PBEsol on HSE06 geometries gives N on O's site next to Y on Hf's site in monoclinic HfO2 (P21/c) (charge -1, spin 1/2, on the O site with 4 Hf at a mean 2.20 Å, about C1 symmetry, nucleus: Hf with 6 O at 2.06 to 2.24 Å and 1 N at 2.22 Å, 2.22 Å from the atom with the most spin) (remark: this charge is never the stable one; the isotropic part lacks core polarization) a Hf-177 isotropic HFCC of -15.9 MHz and an axial part (A∥ − A_iso)/2 of the ¹⁷⁷Hf hyperfine tensor of -0.72 MHz.